Compound  Space group  Method  Result
As10Te3  R-3m  rev-vdW-DF2  cell volume per atom 24.0 Å3/atom
NbHf2AlO8  I-4m2  DD-RSH-CAM  computed energy gap 5.30 eV